We ran HSE06-D3(BJ)//r²SCAN+rVV10 on a neutral Pb atom on Ge's site in 2×2 adatom structure of clean Ge(111) (in-plane supercell area 1.66 nm²) (remark: r2SCAN+rVV10 missed its lab check) and found that its energy change on moving the atom from the sixth atomic layer into an adatom's place, negative if favourable is -1.25 eV, its sixth-to-top-layer segregation energy for the site under an adatom, negative if favorable is -0.58 eV, its segregation energy L6 → L1 (3-fold), negative = favourable is -0.82 eV, its subsurface segregation energy from layer 6 to layer 2, negative if favored is -0.41 eV and its segregation energy from the sixth atomic layer to the third atomic layer, negative if favourable is -0.21 eV.